Calculated properties

Compound; Symmetry; Case; Functional; Remark; Result
CaHf2O6Sr; Imm2, No. 44; In-for-Hf substitution (InHf), 1 out of 6; AK13; -; "total spin magnetic moment of the cell 1 μB; largest local magnetic moment (spin contribution) 0.140 μB"
GaMg2MnN4; Pmn21, No. 31; neutral vacant N site (VN) (site 2 of 3), calculated in a cell of 32 atoms; r²SCAN+rVV10; -; "total spin magnetic moment of the cell 9 μB; largest local magnetic moment (spin contribution) 2.331 μB"
L12 titanium trialuminide; -; Fe-for-Al substitution (FeAl), 1 out of 24; r²SCAN+rVV10; doubtful; total spin magnetic moment of the cell 1.922 μB
gamma-Ba4O9Ta2; P63/m, No. 176; H-for-O substitution (HO) (5-fold site), 1 out of 18; r²SCAN+D3(BJ)-ATM; -; "total spin magnetic moment of the cell 1 μB; largest local magnetic moment (spin contribution) 0.148 μB"
BaLaF5; C2/c; neutral La-on-Ba antisite, 28-atom cell; r2SCAN; -; "total spin magnetic moment of the cell 1 μB; largest local magnetic moment (spin contribution) 0.263 μB"
chalcopyrite magnesium silicon diphosphide; I-42d, No. 122; Ni-for-Si substitution (NiSi), 1 out of 16; DSH; -; "total spin magnetic moment of the cell 2 μB; largest local magnetic moment (spin contribution) 1.655 μB"
Ca2Pd3Sb4Ti; C222, No. 21; Sn-for-Sb substitution (SnSb) (site 1 of 3), 1 out of 12; MS-B86bl; doubtful; total spin magnetic moment of the cell 1.412 μB
zinc-blende aluminium arsenide; F-43m, No. 216; Sn-for-Al substitution (SnAl), x_Sn = 25%; HSE06; doubtful; "total spin magnetic moment of the cell 0.103 μB; largest local magnetic moment (spin contribution) 0.021 μB"
geikielite (magnesium metatitanate); R-3, No. 148; Cd-for-Ti substitution (CdTi), x_Cd = 25%; r²SCAN+D3(BJ); -; "total spin magnetic moment of the cell 2 μB; largest local magnetic moment (spin contribution) 0.476 μB"
SrMg5P4; P-3m1; neutral P vacancy (7-fold site), 40-atom cell; r2SCAN; doubtful: the k-mesh, or the interpolation on it, may be too coarse; "total spin magnetic moment of the cell 1 μB; largest local magnetic moment (spin contribution) 0.060 μB"
beta-NaFeO2-type magnesium silicon nitride; -; Sb-for-Mg substitution (SbMg), x_Sb = 25%; r²SCANh; -; "total spin magnetic moment of the cell 1 μB; largest local magnetic moment (spin contribution) 0.144 μB"
Cr7Se8; C2/m, No. 12; Br-for-Se substitution (BrSe) (site 1 of 3), 1 out of 16; HSE06; -; "total spin magnetic moment of the cell 7.097 μB; largest local magnetic moment (spin contribution) 3.572 μB"